First-principles data

Task: estimate the HSE06 result for K₄Pb₂Bi₃Sb (Cm, No. 8).
Answer: mixing energy relative to K₂PbSb₂ and K₂PbBi₂ in the Ibam structure 0.613 meV per atom

Q: What does SevenNet-0 (machine-learned potential) give for BeIn₂SiN₄ (I4̄2m, No. 121) (remark: without LO-TO splitting)?
A: The maximum zone-center phonon frequency (no LO-TO splitting) is 705 cm-1.

Q: What does PET-OMat-S (machine-learned potential) give for ZrPtNiZn (I-4m2)?
A: The E_f is -0.63 eV per atom.

Task: estimate the r2SCAN result for SrRu₂SiGe (I4mm, No. 107).
Answer: theoretical density 6.912 g cm⁻³, nearest-neighbor distance averaged over all atoms 2.563 angstrom, Ge–neighbour distance averaged over the 4 closest atoms 2.435 angstrom and Si–neighbour distance averaged over the 4 closest atoms 2.356 angstrom